First-principles data

HSE06 gives Si_Hf–C_O in baddeleyite-type hafnium oxide (O site surrounded by 3 Hf atoms averaging 2.08 Å away, m_tot(q = +3) = 1 μB, m_tot(q = +2) = 0 μB) (remark: it has rearranged away from the named sites; such values missed their lab check) a relaxation energy in charge state +3, from the equilibrium geometry of charge state +2 of 1.47 eV, a dimensionless Huang–Rhys coupling constant S for the defect relaxing in charge state +3 from its charge +2 geometry of 36, a ħΩ (charge +3, +3/+2 configuration coordinate) of 36 meV, a relaxation energy in charge state +2, from the equilibrium geometry of charge state +3 of 1.39 eV, a dimensionless Huang–Rhys coupling constant S for the defect relaxing in charge state +2 from its charge +3 geometry of 33 and a ħΩ (charge +2, +3/+2 configuration coordinate) of 38 meV.
HSE06 predicts that the Se_O defect in monoclinic zirconia (space group P2₁/c) (4-coordinate O site, mean O–Zr bond length 2.21 Å, spin-only moments 0 μB (charge +6) and 1 μB (charge +5), charge +6 in a higher-lying local minimum) (remark: it has rearranged away from the named sites; one charge is never the lowest (negative U); an unsure charge correction; such values missed their lab check) has a relaxation energy in charge state +6, from the equilibrium geometry of charge state +5 of 1.93 eV and a relaxation energy in charge state +5, from the equilibrium geometry of charge state +6 of 3.07 eV.
HSE06 gives the Ptᵢ defect in zinc-blende boron phosphide (remark: a lower state may be missing; unreliable, as a larger cell changes the relaxation energy greatly; this method missed its lab check on levels) a relaxation energy E_rel (electron capture, initial charge +1) of 0.39 eV and an avg. phonon energy (e⁻ capture at q = +1) of 41 meV.
HISS predicts that Vac_C–P_C in 4H-silicon carbide (one C(h) and one C(k) site, total magnetic moment 1 μB in charge state +2 and 0 μB in charge state +1, metastable configuration for charge +2) (remark: such values missed their lab check) has a relaxation energy in charge state +2, from the equilibrium geometry of charge state +1 of 0.70 eV, a dimensionless Huang–Rhys coupling constant S for the defect relaxing in charge state +2 from its charge +1 geometry of 16, a ħΩ (charge +2, +2/+1 configuration coordinate) of 40 meV, a relaxation energy in charge state +1, from the equilibrium geometry of charge state +2 of 0.67 eV, a dimensionless Huang–Rhys coupling constant S for the defect relaxing in charge state +1 from its charge +2 geometry of 15 and a ħΩ (charge +1, +2/+1 configuration coordinate) of 41 meV.
r2SCAN gives Vac_Al–S_N in 2H-aluminum nitride (spin magnetic moments of 2 and 1 μB in charge states 0 and -1, respectively, metastable in charge state -1) (remark: such values missed their lab check) a relaxation energy in charge state 0, from the equilibrium geometry of charge state -1 of 0.58 eV, a dimensionless Huang–Rhys coupling constant S for the defect relaxing in charge state 0 from its charge -1 geometry of 8.9, a ħΩ (charge 0, 0/-1 configuration coordinate) of 53 meV, a relaxation energy in charge state -1, from the equilibrium geometry of charge state 0 of 0.55 eV, a dimensionless Huang–Rhys coupling constant S for the defect relaxing in charge state -1 from its charge 0 geometry of 8.0 and a ħΩ (charge -1, 0/-1 configuration coordinate) of 56 meV.
DD-r2SCAN predicts that the N_O defect in cubic scandium oxide (space group Ia3̄) (total spin moment of 2 μB in the +3 charge state and 1 μB in the +2 charge state) (remark: one charge is never the lowest (negative U); such values missed their lab check) has a relaxation energy in charge state +3, from the equilibrium geometry of charge state +2 of 1.39 eV, a dimensionless Huang–Rhys coupling constant S for the defect relaxing in charge state +3 from its charge +2 geometry of 24, a ħΩ (charge +3, +3/+2 configuration coordinate) of 53 meV, a relaxation energy in charge state +2, from the equilibrium geometry of charge state +3 of 1.42 eV, a dimensionless Huang–Rhys coupling constant S for the defect relaxing in charge state +2 from its charge +3 geometry of 25 and a ħΩ (charge +2, +3/+2 configuration coordinate) of 53 meV.
r2SCAN predicts that Mn_Ga–Ge_Ga in wurtzite gallium nitride (total spin moment of 3 μB in the +2 charge state and 4 μB in the +1 charge state) (remark: the pair isn't bound at some charges; such values missed their lab check) has a relaxation energy in charge state +2, from the equilibrium geometry of charge state +1 of 0.55 eV, a dimensionless Huang–Rhys coupling constant S for the defect relaxing in charge state +2 from its charge +1 geometry of 11, a ħΩ (charge +2, +2/+1 configuration coordinate) of 45 meV, a relaxation energy in charge state +1, from the equilibrium geometry of charge state +2 of 0.64 eV, a dimensionless Huang–Rhys coupling constant S for the defect relaxing in charge state +1 from its charge +2 geometry of 12 and a ħΩ (charge +1, +2/+1 configuration coordinate) of 47 meV.
HSE06 gives Vac_In–Zn_In in bixbyite indium oxide (In sites: CN = 6 to O, d_avg = 2.18 Å, and CN = 6 to O, d_avg = 2.19 Å, M = 0 μB (q = -2), 1 μB (q = -3), metastable at q = -2) (remark: one charge is never the lowest (negative U); a lower electronic state was found; the pair isn't bound at some charges; from an extrapolated curve; such values missed their lab check) a relaxation energy in charge state -3, from the equilibrium geometry of charge state -2 of 3.99 eV.
DD-r2SCAN predicts that Bi on Y's site in cubic Y2O3 (space group Ia-3) (on the Y site with 6 O neighbours at a mean 2.28 Å, net spin 1 μB at charge -3 and 0 μB at charge -4) (remark: one charge is never the lowest (negative U); it has rearranged away from the named sites; the same atoms are lower as another defect; such values missed their lab check) has a relaxation energy in charge state -3, from the equilibrium geometry of charge state -4 of 1.04 eV, a dimensionless Huang–Rhys coupling constant S for the defect relaxing in charge state -3 from its charge -4 geometry of 34, a ħΩ (charge -3, -3/-4 configuration coordinate) of 25 meV, a relaxation energy in charge state -4, from the equilibrium geometry of charge state -3 of 1.14 eV, a dimensionless Huang–Rhys coupling constant S for the defect relaxing in charge state -4 from its charge -3 geometry of 37 and a ħΩ (charge -4, -3/-4 configuration coordinate) of 25 meV.
r2SCAN gives the B_N defect in h-boron nitride (total spin moment of 1 μB in the +1 charge state and 0 μB in the 0 charge state) (remark: such values missed their lab check) a relaxation energy in charge state 0, from the equilibrium geometry of charge state +1 of 1.27 eV.
HSE06 predicts that Vac_O–C_Al in sapphire (alumina) (spin magnetic moments of 0 and 1 μB in charge states +3 and +2, respectively, metastable in charge state +2) (remark: it has rearranged away from the named sites; one charge is never the lowest (negative U); an unsure charge correction; such values missed their lab check) has a relaxation energy in charge state +3, from the equilibrium geometry of charge state +2 of 1.76 eV, a dimensionless Huang–Rhys coupling constant S for the defect relaxing in charge state +3 from its charge +2 geometry of 28, a ħΩ (charge +3, +3/+2 configuration coordinate) of 57 meV, a relaxation energy in charge state +2, from the equilibrium geometry of charge state +3 of 1.70 eV, a dimensionless Huang–Rhys coupling constant S for the defect relaxing in charge state +2 from its charge +3 geometry of 27 and a ħΩ (charge +2, +3/+2 configuration coordinate) of 57 meV.
HSE06 predicts that the Sc_Ce defect in ceria (CeO₂) (total spin moment of 3 μB in the +2 charge state and 2 μB in the +1 charge state) (remark: the same atoms are lower as another defect; from an extrapolated curve; such values missed their lab check) has a relaxation energy in charge state +2, from the equilibrium geometry of charge state +1 of 0.96 eV and a dimensionless Huang–Rhys coupling constant S for the defect relaxing in charge state +2 from its charge +1 geometry of 28.